First-principles data

Y5Zn in P4/mmm, tetragonal; PBEsol; K_0: 46 GPa
AgGa2AsS2 in F222, orthorhombic; r2SCAN; K_0: 70 GPa
Hf2ZrIn3 in Cmmm, orthorhombic; PBEsol; K_0: 107 GPa
Ti2NbPd8 in C2/m, monoclinic; PBEsol; K_0: 201 GPa
Ni6Cu5Al in Immm, orthorhombic; EAM (force field); K_0: 124 GPa
Nb4C2SiGe in P-6m2, hexagonal; PBEsol; K_0: 212 GPa
Ta5W3 in Im-3m, cubic; PBEsol; K_0: 246 GPa
CsNa5Bi2 in P3m1, trigonal; PBEsol; K_0: 13 GPa